{"compound": "silicon (001) (clean, 2x1 reconstruction)", "system": "band of the P-H stretch of PH2 bonded to Si (2 modes per cell) at the reacting site after the step PH3(g) → PH2* + H* (at the two atoms of one dimer (bare Si and bare Ge)), simulation cell of 2.4 nm²", "method": "rev-vdW-DF2", "remark": "the product may have lower forms", "average length of the stretching bonds [Å]": 1.439}
{"compound": "(101) surface of α-cristobalite SiO2 with 4.9 Q³ silanols/nm²", "system": "band of the O-H stretch of hydrogen-bonded OH bonded to Si (the higher in wavenumber of 2 such; one mode per cell) at the reacting site after the step Hf-O-H* + SiCl4 → Hf-O-SiCl3* + HCl (earlier: HfCl4 binds at O-H and loses Cl as HCl, then H2O replaces the grafted group's Cl with OH, releasing HCl (three times)), simulation cell of 1.6 nm²", "method": "r2SCAN+rVV10", "remark": "the product may have lower forms", "average length of the stretching bonds [Å]": 0.976, "Cartesian harmonic force constant k coupling the two atoms along their bond [eV/Å²]": 42.5, "H-bond length d(H···O) [Å]": 1.86}